First-principles data

Task: estimate the DFT-r2SCAN result for the (10-10) surface of Ca2Cu4SiGe (P-3m1) (3.5 Å film).
Answer: average DOS within approximately ±0.2 eV of the Fermi level 0.392 states/eV per atom

Q: What does DFT-r2SCAN give for platinum on the gold site (site 3 of 4) in tetragonal Ag₂Au₉Pd (P4/mmm) (1 in every 36 substituted)?
A: The a is 4.148 angstrom, the lattice constant c is 11.98 angstrom, the average distance from the impurity site to the 12 nearest atoms is 2.884 angstrom and the lattice volume change on a per-atom basis is -0.321 %.

Q: What does SevenNet-0 (machine-learned potential) give for the (10-10) surface of YAgSn (P63mc) (8.1 Å film)?
A: The surface energy σ is 1.11 J m⁻².

Q: What does SOGGA give for tetragonal CuAuMg₄ (I422)?
A: The average DOS within approximately ±0.4 eV of the Fermi level is 0.356 states/eV per atom.

Task: estimate the optB88-vdW result for tetragonal SnRu₄La₄GeSi₂ (I4mm) (remark: doubtful: it includes the strain energy of another functional's geometry).
Answer: mixing enthalpy with respect to P4mm La₂Ru₂GeSi and P4mm La₂Ru₂SnSi 8.303 meV/atom

Q: What does DFT (LDA) give for Cd substituting for In in InGaSSe (P2/m) (1 in 8) (remark: doubtful: it includes the strain energy of another functional's geometry)?
A: The substitution energy E_sub is 0.88 eV.

Q: What does WC give for mercury on the zinc site (site 1 of 3) in monoclinic Zn₃Cd₂MgS₆ (Cm) (1 in every 9 substituted)?
A: The theoretical maximum bandgap in the neighbourhood of the Fermi energy is 1.497 eV and the theoretical ε(lowest unoccupied) − ε(highest occupied) is 1.497 eV.

Q: What does DFT-HSE06 give for orthorhombic Pd₆TiHf₂Zr₃ (Cmmm)?
A: The formation energy from the elements is -0.68 eV per atom.

Task: estimate the PET-MAD-S 1.6 (machine-learned potential) result for monoclinic Sn₂In₂Ag₃ (C2/m).
Answer: bulk modulus 57 GPa

Q: What does r2SCAN+D3(BJ)-ATM+SOC give for hexagonal SnInAg₆ (P6̄m2) (remark: doubtful)?
A: The average DOS within approximately ±0.4 eV of the Fermi level is 0.250 states/eV per atom.

Task: estimate the PBEsol+D3(BJ) result for the (11-20) surface of LiBaBi (P63/mmc) (12.4 Å film).
Answer: E_vac − E_VBM 3.29 eV

Task: estimate the MACE-MPA-0 (machine-learned potential) result for orthorhombic VTiGe (100) (Pnma) (thickness t = 13.2 Å).
Answer: surface energy σ 2.31 J m⁻²

Q: What does DFT-PBEsol give for a neutral As vacancy (site 1 of 2) in Ga3N2As (P3m1) (36-atom cell, from the pure elements)?
A: The defect formation energy is -2.44 eV.

Task: estimate the PET-MAD-S 1.6 (machine-learned potential) result for tetragonal Sn₂ScZr₅ (I4/mmm).
Answer: V/N 22.1 Å^3/atom

Q: What does SCAN give for monoclinic Pb₄SSe₃ (C2/m) (remark: doubtful: it includes the strain energy of another functional's geometry)?
A: The formation energy from the elements is -0.61 eV per atom.

Q: What does DFT-HSE06 give for a neutral oxygen vacancy (next to 2 Cu) in trigonal Cu₂RuBa₃O₉ (P3̄m1) (30 atoms per supercell, pure elements as reference) (remark: doubtful: it includes the strain energy of another functional's geometry)?
A: The defect formation energy is -1.94 eV.